Computed values

Calculations on the gas-phase dissociative ionization e⁻ + Nb(NMe2)4 → Nb(NMe2)3 + NMe2⁺ + 2 e⁻ with PBE0-D3(BJ)//ωB97X-D3(BJ) (remark: not checked against measurements; a ground state's spin is unsure; the ion is taken intact, though it has a lower isomer) yield a thermodynamic threshold energy at 0 K of 12.14 eV. Calculations on the reaction CCl2I(g) + e⁻ → CCl2⁻(g) + I(g) with PBE0-D3(BJ)//ωB97X-D3(BJ) (remark: not checked against measurements) yield a thermodynamic threshold energy at 0 K of 0.19 eV. With CCSD(T)//ωB97X-D3(BJ), we obtain for the gas-phase DEA reaction HfF2Cl2 + e⁻ → HfF2Cl + Cl⁻ (remark: not checked against measurements) a thermodynamic threshold energy at 0 K of 1.73 eV. With B2GP-PLYP-D3(BJ)//ωB97X-D3(BJ), we obtain for the gas-phase electron–GeI2 collision process yielding the GeI⁺ fragment ion, a neutral I atom and 2 free electrons (remark: not checked against measurements) a thermodynamic threshold energy at 0 K of 9.86 eV. With r²SCAN-D4//ωB97X-D3(BJ), we obtain for the reaction AsOBr3(g) + e⁻ → AsOBr2⁻(g) + Br(g) (remark: not checked against measurements) a thermodynamic threshold energy at 0 K of -1.93 eV. Calculations on the CO⁺ + Ni(CO)(NH3) + 2e⁻ fragmentation channel of gas-phase Ni(CO)2(NH3) under electron impact with B2GP-PLYP-D3(BJ)//ωB97X-D3(BJ) (remark: not checked against measurements) yield a thermodynamic threshold energy at 0 K of 15.42 eV. Calculations on the gas-phase reaction e + GaO(OH) → Ga(OH) + O⁺ + 2e with CCSD(T)//ωB97X-D3(BJ) (remark: not checked against measurements) yield a thermodynamic threshold energy at 0 K of 16.78 eV. Calculations on the gas-phase reaction e + NbF2Cl2 → NbFCl2 + F⁺ + 2e with B2GP-PLYP-D3(BJ)//ωB97X-D3(BJ) (remark: not checked against measurements) yield a thermodynamic threshold energy at 0 K of 22.94 eV. With B2GP-PLYP-D3(BJ)//ωB97X-D3(BJ), we obtain for the gas-phase electron–ClO2F collision process yielding the ClO2⁺ fragment ion, a neutral F atom and 2 free electrons (remark: not checked against measurements) a thermodynamic threshold energy at 0 K of 12.42 eV. With B2GP-PLYP-D3(BJ)//ωB97X-D3(BJ), we obtain for Cl⁻ formation from gaseous SnCl(OH)2 by electron-induced ion-pair dissociation, leaving Sn(OH)2⁺ (remark: not checked against measurements) a thermodynamic threshold energy at 0 K of 7.71 eV. With ωB97M-V//ωB97X-D3(BJ), we obtain for the electron-induced heterolysis Hf(SH)4 → Hf(SH)3⁺ + SH⁻ in the gas phase (remark: not checked against measurements) a thermodynamic threshold energy at 0 K of 8.84 eV. Calculations on Br⁻ formation from gaseous NBr3 by electron-induced ion-pair dissociation, leaving NBr2⁺ with PBE0-D3(BJ)//ωB97X-D3(BJ) (remark: not checked against measurements) yield a thermodynamic threshold energy at 0 K of 7.44 eV. Calculations on F⁻ formation from gaseous IrOF4 by electron-induced ion-pair dissociation, leaving IrOF3⁺ with r²SCAN-D4//ωB97X-D3(BJ) (remark: not checked against measurements) yield a thermodynamic threshold energy at 0 K of 10.67 eV. With B2GP-PLYP-D3(BJ)//ωB97X-D3(BJ), we obtain for the CO⁺ + Ir(SiH3)(CO)2 + 2e⁻ fragmentation channel of gas-phase Ir(SiH3)(CO)3 under electron impact (remark: not checked against measurements) a thermodynamic threshold energy at 0 K of 15.76 eV. Calculations on the reaction SiHBr3(g) + e⁻ → SiHBr2⁻(g) + Br(g) with r²SCAN-D4//ωB97X-D3(BJ) (remark: not checked against measurements) yield a thermodynamic threshold energy at 0 K of 1.43 eV. With ωB97M-V//ωB97X-D3(BJ), we obtain for the gas-phase dissociative ionization e⁻ + Rh(cod) → Rh + cod⁺ + 2 e⁻ (cod: 1,5-cyclooctadiene) (remark: not checked against measurements; a ground state's spin is unsure; an atom's spin-orbit lowering may be too small) a thermodynamic threshold energy at 0 K of 11.28 eV. Calculations on the gas-phase dissociative electron attachment e⁻ + SbMe → Sb⁻ + CH3 with CCSD(T)//ωB97X-D3(BJ) (remark: not checked against measurements) yield a thermodynamic threshold energy at 0 K of 0.99 eV. With ωB97M-V//ωB97X-D3(BJ), we obtain for the gas-phase reaction e + CH3CHF2 → CHF2CH2 + H⁺ + 2e (parent molecule: 1,1-difluoroethane) a thermodynamic threshold energy at 0 K of 17.89 eV. Calculations on the gas-phase ion-pair formation e⁻ + MePO3H2 → CH3PO2OH⁺ (rearranged) + H⁻ + e⁻ (parent molecule: methylphosphonic acid) with ωB97M-V//ωB97X-D3(BJ) (remark: not checked against measurements) yield a thermodynamic threshold energy at 0 K of 11.81 eV. With ωB97M-V//ωB97X-D3(BJ), we obtain for the gas-phase dissociative electron attachment e⁻ + SnMe3(NCO) → SnMe3 + NCO⁻ (remark: not checked against measurements) a thermodynamic threshold energy at 0 K of 0.70 eV. Calculations on the gas-phase dissociative electron attachment e⁻ + GaH3(NCMe) → GaH2(NCMe) + H⁻ (NCMe: acetonitrile) with B2GP-PLYP-D3(BJ)//ωB97X-D3(BJ) (remark: not checked against measurements) yield a thermodynamic threshold energy at 0 K of 2.93 eV. With CCSD(T)//ωB97X-D3(BJ), we obtain for the gas-phase dissociative ionization e⁻ + Si(SiMe3)Cl2 → Si(SiMe3)Cl⁺ + Cl + 2 e⁻ (remark: not checked against measurements) a thermodynamic threshold energy at 0 K of 11.11 eV. With PBE0-D3(BJ)//ωB97X-D3(BJ), we obtain for the gas-phase dissociative ionization e⁻ + TiF4(SMe2) → TiF3(SMe2) + F⁺ + 2 e⁻ (remark: not checked against measurements) a thermodynamic threshold energy at 0 K of 22.73 eV. With ωB97M-V//ωB97X-D3(BJ), we obtain for the gas-phase dissociative electron attachment e⁻ + nOctSH → CH3CH2CH2CH2CH2CH2CH2⁻ + CH2SH (parent molecule: 1-octanethiol) (remark: not checked against measurements) a thermodynamic threshold energy at 0 K of 3.48 eV.